[PBE+D3(BJ)] In3AlO6 (R3), -3.6% biaxial strain in the (0001) plane: V/N = 11.5 Å³/atom